Calculated properties

1. Zn-Co-Sn compound Zn2CoSn (P6_3/mmc): SevenNet-l3i5 (machine-learned potential) volume 16 Å³ per atom
2. Sc-Pd-Cu compound Sc2PdCu (Fm-3m): HISS density of states within about 0.2 eV of the Fermi level 0.536 states/eV per atom, mean Fermi velocity 6.969 10⁵ m/s, shear modulus (Hill average) 39.29 GPa, Young's modulus (Hill average) 104.7 GPa, elastic constant C11 155.2 GPa, elastic constant C12 78.86 GPa